| crystal | symmetry | theory | formation energy [eV/atom] |
|---|---|---|---|
| BaLaMg6 | Amm2 | r²SCAN | 0.00 |
| WPt9Al2 | No. 123 | r²SCAN | -0.56 |
| LiMnPaSe4 | Imma | r²SCAN+rVV10 | -1.32 |
| Cs2Li4BiAs | No. 25 | r²SCAN+rVV10 | -0.66 |
| WMoTeSe2S | No. 156 | r²SCAN+rVV10 | -0.57 |
| TlAgUSe4 | No. 2 | r²SCAN+rVV10 | -0.77 |
| Ce(SO4)(OH) | No. 14 | r²SCAN+U | -2.38 |
| La3Cu4As4O2 | No. 139 | r²SCAN | -1.51 |